Computed values

We ran GFN1-xTB (tight binding) on CoNi₃Si₄ in Pm, #6 (-1.5% biaxial strain parallel to (010)) (remark: doubtful: it relaxed to a cell whose proportions differ from the given one's by over 8%) and found that its atomic volume is 13.2 Å³ per atom.
When ordered Hf₀.₇₅Zr₀.₂₅O₂ in Cmmm, #65 is calculated with SevenNet-l3i5 (machine-learned potential) (remark: without LO-TO splitting), the highest Γ-point phonon frequency is 665 cm⁻¹.
We ran GW (G₀W₀@PBE) on lead(II) titanate in R3m, #160 (remark: doubtful: the step to a band edge, which was taken from another method's bands, may not hold here) and found that its calculated direct band gap is 3.742 eV.
We ran WC on PdPtNi₂Si₄ in Pm, #6 and found that its density of states N(E) averaged over approximately EF ± 0.2 eV is 0.264 states/eV per atom.
We ran PET-OMat-S (machine-learned potential) on BaAl4 in I4/mmm (at 6 GPa) (remark: without LO-TO splitting) and found that its highest Γ-point phonon frequency is 365 cm⁻¹.
We ran GGA-PBE on TaTi₄C₅ in I4/mmm, #139 (+0.8% biaxial strain parallel to (100)) and found that its density of states N(E) averaged over approximately EF ± 0.2 eV is 0.225 states/eV per atom, its energy difference ΔE with respect to the unstrained lattice is 2.290 meV per atom and its mean in-plane normal stress in the tension-positive convention is 4.447 GPa.
When TaSbSe₅ in Cmcm, #63 is calculated with GGA-PBEsol, the atomic volume is 45.6 Å³ per atom.
We ran PBE+D3(BJ) on HfSSe in P3m1, #156 (-1.5% biaxial strain parallel to (0001)) and found that its unit-cell parameter a is 3.605 Å, its lattice parameter c is 5.946 Å, its ρ_calc is 7.184 g/cc, its average nearest-neighbor distance is 2.572 Å, its minimum first-shell distance around Hf is 2.529 Å and its d_max from Hf to its first coordination shell is 2.659 Å.
When La2YAl3O9 in P-3m1 is calculated with GGA-PBE (remark: without LO-TO splitting), the highest Γ-point phonon frequency is 784 cm⁻¹.
We ran GGA-PBE on GeBiInSe₄ in I-4m2, #119 and found that its formation energy per atom is -0.25 eV atom⁻¹.
When FeO in Fm-3m (+1% biaxial strain in the (001) plane) is calculated with PW91, the total magnetic moment per atom is 2.00 μB per atom.
We ran PET-OMat-S (machine-learned potential) on ordered InAl₀.₅Ga₀.₅O₃ in Cm, #8 (+4.5% biaxial strain parallel to (100)) and found that its energy difference ΔE with respect to the unstrained lattice is 21.84 meV per atom and its mean in-plane normal stress in the tension-positive convention is 6.614 GPa.
When ordered AlP₀.₇₅As₀.₂₅ in P-4m2, #115 is calculated with GGA-PBEsol, the calculated direct band gap is 1.363 eV.
We ran GFN1-xTB (tight binding) on ordered Ge₀.₃Si₀.₇ in R3m, #160 (+1.6% biaxial strain parallel to (010)) and found that its atomic volume is 23.1 Å³ per atom.
When hexagonal vanadium disilicide is calculated with GGA-PBEsol, the formation energy per atom is -0.59 eV atom⁻¹. Experiment gives it a formation enthalpy of -30 kcal/mol (298 K).
When Pd3Zn in R-3m is calculated with LDA, the density of states N(E) averaged over approximately EF ± 0.2 eV is 0.768 states/eV per atom and the mean Fermi velocity ⟨vF⟩ is 4.108 10⁵ m/s.